Calculated properties

Within r2SCAN meta-GGA, rhombohedral Tl<sub>6</sub>TeO<sub>6</sub> (R-3) (temperature: 300 K) is found to have a median phonon mean free path for heat conduction of 3.5 nm, a thermal-conductivity-weighted median phonon group velocity of 1.1 km s⁻¹ and a median relaxation time of heat-carrying phonons of 3.7 ps. tetragonal FeCuYBaO<sub>5</sub> (P4mm) (temperature: 600 K) was studied in r2SCAN+U, where its median phonon mean free path for heat conduction equals 5.7 nm, its thermal-conductivity-weighted median phonon group velocity equals 2.8 km s⁻¹ and its median relaxation time of heat-carrying phonons equals 2.6 ps. Within r2SCAN+rVV10, monoclinic ordered AgGaTe<sub>1.5</sub>Se<sub>0.5</sub> (C2) (temperature: 300 K) is found to have a median phonon mean free path for heat conduction of 22 nm, a thermal-conductivity-weighted median phonon group velocity of 1.5 km s⁻¹ and a median relaxation time of heat-carrying phonons of 11 ps. Ca2ScAlS5 (Cmc21) (at 600 K) was studied in r2SCAN meta-GGA, where its median phonon mean free path for heat conduction equals 2.6 nm, its thermal-conductivity-weighted median phonon group velocity equals 2.2 km s⁻¹ and its median relaxation time of heat-carrying phonons equals 1.2 ps. Within r2SCAN+U, double perovskite MoCoBa<sub>2</sub>O<sub>6</sub> (temperature: 600 K) is found to have a median phonon mean free path for heat conduction of 11 nm, a thermal-conductivity-weighted median phonon group velocity of 2.9 km s⁻¹ and a median relaxation time of heat-carrying phonons of 3.8 ps. Within r2SCAN+rVV10, InGa3Se4 (P63mc) (at 300 K) is found to have a median phonon mean free path for heat conduction of 78 nm, a thermal-conductivity-weighted median phonon group velocity of 1.8 km s⁻¹ and a median relaxation time of heat-carrying phonons of 37 ps. Mg2ScNbO6 (R3) (at 300 K) was studied in r2SCAN meta-GGA, where its median phonon mean free path for heat conduction equals 50 nm, its thermal-conductivity-weighted median phonon group velocity equals 4.3 km s⁻¹ and its median relaxation time of heat-carrying phonons equals 9.3 ps. MgZnS2 (Pmn21) (at 600 K) was studied in r2SCAN meta-GGA, where its median phonon mean free path for heat conduction equals 54 nm, its thermal-conductivity-weighted median phonon group velocity equals 2.7 km s⁻¹ and its median relaxation time of heat-carrying phonons equals 19 ps. trigonal ordered AgIn<sub>0.5</sub>Ga<sub>0.5</sub>O<sub>2</sub> (P-3m1) (temperature: 300 K) was studied in r2SCAN meta-GGA, where its median phonon mean free path for heat conduction equals 44 nm, its thermal-conductivity-weighted median phonon group velocity equals 3.1 km s⁻¹ and its median relaxation time of heat-carrying phonons equals 14 ps. orthorhombic MgCa<sub>2</sub>SbAs (Cmc2<sub>1</sub>) (temperature: 600 K) was studied in r2SCAN+rVV10, where its median phonon mean free path for heat conduction equals 15 nm, its thermal-conductivity-weighted median phonon group velocity equals 2.3 km s⁻¹ and its median relaxation time of heat-carrying phonons equals 5.6 ps. Within r2SCAN meta-GGA, monoclinic Na<sub>3</sub>SbO<sub>4</sub> (P2/c) (temperature: 300 K) is found to have a median phonon mean free path for heat conduction of 18 nm, a thermal-conductivity-weighted median phonon group velocity of 3.4 km s⁻¹ and a median relaxation time of heat-carrying phonons of 5.0 ps. Within r2SCAN meta-GGA, CuAu-ordered Ga<sub>0.5</sub>Al<sub>0.5</sub>As (temperature: 600 K) is found to have a median phonon mean free path for heat conduction of 110 nm, a thermal-conductivity-weighted median phonon group velocity of 2.7 km s⁻¹ and a median relaxation time of heat-carrying phonons of 35 ps.